Calculated properties

crystal	space group	system	method	longest distance from Hf to its first shell of neighbours [Å]	change in volume [%]
HfW2N3	P2/m, monoclinic	pressurized to 10 GPa	PBE	2.225	-2.983